tetragonal TaNi<sub>4</sub>Al<sub>5</sub> [P4/mmm] by HSE06 hybrid DFT => calculated bandgap energy 0.00 eV
AlBN2 [P-4m2], +3% biaxial strain in the (110) plane, other dimensions held by HSE06@PBE => calculated bandgap energy 3.80 eV
orthorhombic Sc<sub>8</sub>In<sub>2</sub>AlGa [Imm2], +1.5% isotropic strain within the (100) plane by HSE06 hybrid DFT => calculated bandgap energy 0.00 eV
monoclinic PdNi<sub>3</sub> [C2/m], FM ordering by HISS => calculated bandgap energy 0.00 eV